Simulation summary

DFT-r2SCAN predicts that an O atom (bonded to 2 In and 2 Ga; 3.81 Å from the defect) at interstitial H (charge -1; as a hydroxyl; nearest metals Ga at 2.4 Å, In at 2.8 Å, Ga at 2.9 Å, Ga at 3.1 Å and Ga at 3.4 Å) in non-crystalline In-Ga oxide of metal composition In:Ga = 1:2 (remark: such values missed their lab check; a learned potential made the glass; metals trap two of the electrons, and in HSE06 such forms are almost never as stable as charge +1) has a ¹⁷O quadrupole coupling constant (C_Q) of -2.09 MHz and an asymmetry parameter of the nuclear quadrupole interaction of 0.21.
DD-PBE0 on HSE06 geometries gives Ir replacing Ge (Ir_{Ge}) in tetragonal GeO2 (charge 0, spin 1/2, about D2h symmetry, nucleus: O with 3 Ge at 1.86 to 1.92 Å, 3.47 Å from the atom with the most spin, mean of 4 alike) a ¹⁷O A_iso of 0.91 MHz, an anisotropic ¹⁷O hyperfine coupling constant b (A∥ = a + 2b) of 0.25 MHz, a ¹⁷O NQCC of 7.98 MHz and a net unpaired spin inside the atomic Voronoi polyhedron of 0.001 electrons.
DFT-HSE06 gives the Mn–Sn complex (Mn_{Ga}–Sn_{Ga}) in hexagonal GaN (charge 0, spin 5/2, about C1 symmetry, nucleus: Mn with 4 N at 2.05 to 2.09 Å, part of the defect and with the most spin) (remark: transition-metal guests' couplings missed their lab check; the orbital term is left out, and may be large) a principal value of A(⁵⁵Mn) with the smallest absolute value of -105 MHz, an intermediate-magnitude principal value of the ⁵⁵Mn hyperfine tensor of -106 MHz, a ⁵⁵Mn principal hyperfine coupling constant (largest in magnitude) of -108 MHz and a core-polarisation part of the ⁵⁵Mn Fermi contact term of -224 MHz.
LAK on r²SCAN geometries predicts that an In atom (bonded to 4 O; 3.60 Å from the defect) at an O vacancy with one H 3.6 Å away (charge -1; as H on metal; the missing O was bonded to 4 Zn; the metals nearest to the vacant site are Zn at 1.6 Å, In at 1.6 Å, Zn at 1.9 Å, Zn at 3.3 Å and Zn at 3.5 Å) in amorphous In-Ga-Zn-O (In:Ga:Zn = 1:3:6) (remark: such values missed their lab check, which had only other elements; a learned potential made the glass; metals trap two of the electrons, and in HSE06 such forms are almost never as stable as charge +1; the sign means little, as η is near 1) has a ¹¹⁵In NQCC (C_Q) of 249 MHz.
harmonic transition-state theory on r²SCAN+rVV10//rev-vdW-DF2 predicts that the reaction Zr(N(CH3)2)2* → Zr(CH3NCH2)(N(CH3)2)* + H* on Al-terminated D023-ZrAl3(110) (remark: the same calculation in rev-vdW-DF2 missed its lab check on barriers; the barrier may be too low, as DFT didn't follow the whole path) has a log10(kf/s⁻¹) at 200 °C of 7.9, a log10(kf/s⁻¹) at 300 °C of 8.8, a log10(kf/s⁻¹) at 400 °C of 9.4 and a 300 °C reverse rate constant per site at unit coverages, log10(k/s⁻¹) of 8.5.
RPBE//rev-vdW-DF2 gives the reaction Ru(tmm)(CO)3* → Ru(CO)3* + tmm* on Ru(10-15) precovered with 8.9 CO per nm² (1.69 nm² cell, tmm: trimethylenemethane) (remark: the saddle has no imaginary mode on a rigid slab) an Ea,app (from the gas-phase reactant) of 2.02 eV.
optB88-vdW//rev-vdW-DF2 gives the reaction SiBrN(CH3)2* → SiN(CH3)2* + Br* on Si-terminated C49-TiSi2(021) (axes a < c < b) (remark: the same calculation in rev-vdW-DF2 missed its lab check) an activation energy from the adsorbed reactant of 0.45 eV.
DFT-HSE06 predicts that nitrogen substituting for oxygen near the interface of amorphous Al2O3 on amorphous InGaZnO4 (at a depth of 0.4 Å in amorphous Al2O3 from interface 2, with 2 Al and 2 In nearest neighbors) (remark: one site in one model; includes a wider rearrangement of the stack; an unsure charge correction; this method missed its lab check) has an E(+5/+4) − EV, with EV of amorphous InGaZnO4 of 1.21 eV, an Ec − E(+5/+4), amorphous InGaZnO4 of 1.41 eV, an E(+5/+4) − EV, with EV of amorphous Al2O3 of 1.07 eV, an Ec − E(+5/+4), amorphous Al2O3 of 4.37 eV, an E(+4/+2) − EV, with EV of amorphous InGaZnO4 of 1.88 eV and an Ec − E(+4/+2), amorphous InGaZnO4 of 0.74 eV.